Calculated properties

PBE0-D3(BJ)//ωB97X-D3(BJ) gives the reactant complex of the gas-phase oxidative addition Mo(CO)5 + HI → MoHI(CO)5 (singlet) (remark: not checked against measurements) an enthalpy at 298 K relative to the separated reactants of -74.6 kJ/mol.

ωB97M-V//ωB97X-D3(BJ) gives an intermediate in the gas-phase ligand-exchange reaction TiI₄ + BH₃ → TiHI₃ + BH₂I (total spin 0, having both the existing and the new bonds) (remark: not checked against measurements) an enthalpy at 298 K relative to the separated reactants of -69.1 kJ/mol.